First-principles data

crystal & system & functional & remark & result \\
\hline
clean Ge(001)-(2×1) surface & reaction SiH3CH3(g) → SiH2CH3* + H* (dissociative adsorption; SiH2CH3 goes to the Ge atom and H to the B atom) at the two atoms of one dimer (bare Ge and bare B), 2.56 nm² cell & HSE06-D3(BJ)//r²SCAN+rVV10 & r2SCAN+rVV10 missed its lab check on barriers; a barrierless path may exist; a higher saddle may lie on the way; a lower path may exist; the saddle covers only a later part of the step; the saddle covers only part of the step; the saddle may be that of another motion & reverse activation energy 1.20 eV \\
a regular Si-O bond near the interface of HfO2/SiO2 on Si(110) & 1.0 Å into the amorphous SiO2 from interface 1, the upper (110) face of Si against SiO2, total charge 0, reaction: among the atoms of Si-O + H2, a step that breaks H-H and forms O-H and Si-H & HISS & one path at one site in one model; a more direct path may be much lower; may include a change elsewhere in the stack; not checked against measurements & reverse activation energy 0.58 eV \\
β2 phase of the otherwise clean GaAs(001)-(2×4) surface & reaction PH2* + H* → PH* + H2(g) (elimination from an adsorbed fragment; the group's H leaves with the other site's H) at a threefold atom at the trench's edge and the dimer atom that it bears (Ga-PH2 and As-H), 2.55 nm² cell & RPBE//r²SCAN+rVV10 & not checked against measurements; the path's product lies well above the lowest & reverse reaction barrier relative to the adsorbed product state 0.73 eV \\
bare Cu2O(111) & etch step COF2(g) → COF (on 1 Cu and 1 O) + F (on 2 Cu), with the surface's Cu-Cu formed, and Cu-Cu, Cu-Cu, Cu-O and Cu-O parted (COF2 breaking its C-F bond), 1.24 nm² cell & r²SCAN+rVV10 & not checked against measurements; the path starts from an adduct; the reference surface relaxed to a lower form; the saddle covers only a later part of the step; the saddle covers only part of the step; the surface is metastable, as it has a lower form & reverse activation energy 1.34 eV \\
Mo2N(001) (β phase, bare surface) & etch step *NH + HF(g) → F (on 1 Mo) + *NH-H (HF splitting its H-F bond; once the site has reacted with 1 HF), 1.44 nm² cell & rev-vdW-DF2//r²SCAN+rVV10 & not checked against measurements; a higher saddle may lie on the way; its electronic state is in doubt; r2SCAN+rVV10's magnetism here may be an artefact; the saddle covers only a later part of the step; the saddle covers only part of the step; the surface is metastable, as it has a lower form & reverse activation energy 1.35 eV \\
regular Hf-O bond near the interface of amorphous-SiO2-supported orthorhombic Hf0.5Zr0.5O2(100) & 0.2 Å into the orthorhombic Hf0.5Zr0.5O2 from interface 1, total charge 0, reaction: among the atoms of Hf-O + HF, a step that breaks Zr-O, Hf-O, Hf-O, Hf-O, Si-O and F-H and forms Zr-O, Hf-O, Hf-O, Si-F and O-H & RPBE & one path at one site in one model; a more direct path may be much lower; an end point may not be fully relaxed; the path dips below its end; not checked against measurements & reverse activation energy 1.79 eV \\
regular Si-O bond near the interface of SiO2 on 4H-SiC(11-20) & 0.2 Å into the 4H-SiC from interface 1, total charge 0, reaction: Si-O + H2O → Si-OH + H-O & r²SCAN+rVV10 & one path at one site in one model; may include a change elsewhere in the stack; the products have a lower arrangement; not checked against measurements & reverse activation energy 1.45 eV; reaction energy 2.01 eV \\
H-precovered InN(000-1) & reaction H* + H* → H2(g) (recombinative desorption) at two neighbouring top atoms (N-H and N-H), H on three top atoms in four, 1.30 nm² cell & RPBE//r²SCAN+rVV10 & r2SCAN+rVV10 missed its lab check on barriers; a spin crossing wasn't calculated; its electronic state is in doubt & reverse reaction barrier relative to the adsorbed product state 0.26 eV \\
(101) surface of α-cristobalite SiO2 with 4.9 Q³ silanols per nm² & reaction O-AlMe(OiPr)* + NH2 → O-AlMe(OCMe2)* + NH3 (hydrogen abstraction by a radical; following O-H* + AlMe2(OiPr) → O-AlMe(OiPr)* + CH4; the grafted Al is bonded to one O and one OH of the surface), 1.63 nm² cell & RPBE//r²SCAN+rVV10 & not checked against measurements; depends by tenths of an eV on whether the radical is hydrogen-bonded; depends on whether the radical takes a hydrogen bond; other bonds change too; the saddle may be that of another motion & reverse barrier height measured from the adsorbed product state 1.06 eV; overall E_a (max. rise from any state to a later state, incl. desorption) 0.77 eV \\
otherwise H-covered Si(110) & reaction AlCl3(g) → AlCl2* + Cl* (dissociative adsorption) at two bonded surface atoms (bare Si and bare Si), 1.25 nm² cell & HSE06-D3(BJ)//r²SCAN+rVV10 with a ωB97M-V cluster correction & r2SCAN+rVV10 missed its lab check on barriers; a higher saddle may lie on the way; the saddle covers only a later part of the step; the saddle covers only part of the step & reverse activation energy 0.01 eV \\
β-Si3N4(0001) with OH and NH coverages of 6.0 and 6.0 nm⁻² & etch step (*N)2(*NH)Si(OH) + HF(g) + NH3(g) → (*N)(*NH)SiF(OH) + *NH + NH3(g) (HF breaking the Si-N back bond (to *N), with NH3 as the proton's relay), 1.50 nm² cell & HSE06-D3(BJ)//r²SCAN+rVV10 with a CCSD(T) cluster correction & r2SCAN+rVV10 missed its lab check on barriers; a higher saddle may lie on the way; the saddle covers only a later part of the step; the saddle covers only part of the step; the surface is metastable, as it has a lower form & activation energy of the reverse reaction starting from the adsorbed products 0.58 eV \\
Cl-terminated m-HfO2(-111) (9.2 Cl nm⁻²) & ligand transfer Cl* + HI → I* + HCl, which hands I to a top Hf atom (originally bonded to 4 O and 3 Cl), 1.31 nm² cell & ωB97M-V//r²SCAN+rVV10 & r2SCAN+rVV10 missed its lab check on barriers; a far lower form of the product probably exists; a lower path may exist; includes the strain of a crowded layer; the saddle may be that of another motion & activation energy of the reverse reaction, measured from the adsorbed products 0.24 eV \\
Al2O3/Al0.25Ga0.75N(0001) interface with a nearby oxygen vacancy & 1.1 Å into the amorphous Al2O3 from interface 1, the Ga face, (0001), of Al0.25Ga0.75N against Al2O3, total charge +2, reaction: H in the O vacancy + H on a nearby anion → the vacancy + H2 & r2SCAN & one path at one site in one model; not checked against measurements & reverse activation energy 0.22 eV \\
anatase TiO2(001) after fluorination to 4.7 terminal F per nm² & etch step *TiF + HF(g) → *TiF-F + H (on 1 O) (HF splitting its H-F bond), 1.28 nm² cell & r²SCAN+rVV10 & not checked against measurements; a higher saddle may lie on the way; the saddle covers only a later part of the step; the saddle covers only part of the step & reverse activation energy 0.76 eV \\
clean Ta(110) & reaction SiH2Cl* → SiH2* + Cl* (further dissociation; following SiH2Cl2 → SiH2Cl* + Cl*; the grafted Si is bonded to three Ta of the surface), 1.23 nm² cell & r²SCAN+rVV10 & not checked against measurements & reverse activation energy 1.75 eV \\
Ge dangling bond backed by two Si and one Ge near the interface of SiO2 on relaxed Si0.5Ge0.5(001) & 0.5 Å into the Si0.5Ge0.5 from interface 2, total charge +1, reaction: Ge-H → bare Ge + H in a nearby bond & HSE06 & one path at one site in one model; the products have a lower arrangement; this method missed its lab check & reverse activation energy 0.56 eV \\
bromine-passivated Ge(100)-2×1 surface with one bromine atom on each dimer atom & etch step (*Ge)2GeBr2 + H2O(g) → (*Ge)GeBr2(OH) + *GeH (H2O breaking the Ge-Ge back bond; once the site has reacted with 1 Br2), 1.28 nm² cell & HSE06-D3(BJ)//r²SCAN+rVV10 & r2SCAN+rVV10 missed its lab check on barriers; a higher saddle may lie on the way; includes the strain of a crowded layer; one ligand starts as a bridge to another atom; other bonds change too; the saddle covers only a later part of the step; the saddle covers only part of the step & reverse activation energy 0.79 eV \\
dangling bond of Ge3≡Ge• type near the Ge(001)/HfO2 interface & 0.6 Å into the Ge from interface 1, the upper (001) face of Ge against HfO2, total charge +1, reaction: Ge-H → bare Ge + H in a nearby bond & HSE06 & one path at one site in one model; a route with other bond changes is lower; an end point may not be fully relaxed; may include a change elsewhere in the stack; the climb out of an intermediate well exceeds this barrier; more than one step, with one saddle converged; not checked against measurements & reverse activation energy 0.57 eV \\
fluorinated bixbyite In2O3(111) at 10.1 F/nm² & etch step *InF4 + HCl(g) → *InF4-Cl + H (on 1 F) (HCl splitting its H-Cl bond), 1.78 nm² cell & r²SCAN+rVV10 & not checked against measurements; a barrierless path may exist; other bonds change too; the product isn't quite the equation's; the surface has many forms, and lower ones may exist & reverse activation energy 0.36 eV \\
O-vacancy defect close to the Al2O3-on-InP(001) interface (InP termination: In) & 0.1 Å into the amorphous Al2O3 from interface 1, the upper cation-terminated (001) face of InP against Al2O3, total charge 0, reaction: the O vacancy + H2 → 2 H on its cations & r2SCAN & one path at one site in one model; the products have a lower arrangement; not checked against measurements & reverse activation energy 1.03 eV; reaction energy -0.12 eV \\
trivalent Si center back-bonded to two Si atoms and one O atom near the Si(001)/HfO2 interface & 0.4 Å into the Si from interface 1, the upper (001) face of Si against HfO2, total charge 0, reaction: Si• + NH3 → Si-NH2 + H & HISS & one path at one site in one model; the bonds that change differ from those named; the released atom ends up bonded, not free; the products have a lower arrangement; not checked against measurements & reverse activation energy 0.53 eV \\
As–As bonded As dangling bond with two further Ga back-bonds, close to the Al2O3-on-As-terminated GaAs(001) interface & 1.6 Å into the GaAs from interface 2, the lower As-terminated (001) face of GaAs against Al2O3, total charge 0, reaction: As-H + H2O → As-OH + H2 & RPBE & one path at one site in one model; a route with other bond changes is lower; an end point may not be fully relaxed; more than one step, with one saddle converged; a lower spin state wasn't relaxed; not checked against measurements & reverse activation energy 2.06 eV \\
normal Si–Si bond in the vicinity of the Si(001)-SiO2 interface (model no. 2) & 1.9 Å into the Si from interface 1, total charge 0, reaction: Si-Si + NH3 → Si-NH2 + H-Si & r²SCAN+rVV10 & one path at one site in one model; an end point may not be fully relaxed; more than one step, with one saddle converged; not checked against measurements & reverse activation energy 1.94 eV \\